First-principles data

Formula, Space group, Theory, Width of the hyperbolic range of photon energy [eV], Chroma C*, Lightness L*, Redness a*, Yellowness b*, Least plasma energy over polarisations [eV]
orthorhombic Cu2La3Sn3, No. 63, DFT (r2SCAN), 0.00, 1, 76, 0.00, 1, 1.57
monoclinic K4Nb15O24, No. 12, DFT (r2SCAN), 0.00, 7, 66, 0.00, 7, 1.63
monoclinic Bi2Sr, No. 12, r2SCAN+rVV10, 0.43, 1, 77.6, 1, 1, 1.53
orthorhombic Te3Y4Zn, No. 65, r2SCAN+rVV10, 0.00, 7, 60.8, 6, 3, 2.23